Cu1 Hg2 In1 Te4 (space group I-42m, No. 121) by r²SCAN+rVV10 → volume 32.2 Å^3/atom